Crystal & Symmetry & Functional & Result \\
\hline
sodium silver plutonium iodide (Na$_2$AgPuI$_6$) & #146 & r²SCAN+U & I 5p-band center vs. VBM (occupied states) -1.62 eV \\
BaSb$_2$S$_4$ & #14 & r²SCAN+rVV10 & S 3p-band center vs. VBM (occupied states) -2.38 eV \\
Pb3TeSe2 & C2/c & r²SCAN+rVV10 & Te 5p-band center vs. VBM (occupied states) -2.15 eV; Se 4p orbital occupancy per atom 4.6; Se 4p-band center vs. VBM (occupied states) -2.40 eV \\
Rb3PaSe8 & I-42m & r²SCAN+rVV10 & Se 4p-band center vs. VBM (occupied states) -2.47 eV \\
Ga$_2$Te$_5$ (digallium pentatelluride) & #36 & r²SCAN+rVV10 & Te 5p-band center vs. VBM (occupied states) -2.57 eV \\
AgFr$_2$SbBr$_6$ & #225 & r²SCAN+rVV10 & Br 4p-band center vs. VBM (occupied states) -2.76 eV \\
lanthanum magnesium zinc telluride (La$_2$MgZnTe$_5$) & #36 & r²SCAN+rVV10 & Te 5s-band center vs. VBM (occupied states) -10.76 eV; Te 5p orbital occupancy per atom 4.8; Te 5p-band center vs. VBM (occupied states) -2.26 eV \\
barium praseodymium cobalt sulfide (BaPr$_2$CoS$_5$) & #140 & DFT-r2SCAN & S 3p-band center vs. VBM (occupied states) -2.44 eV \\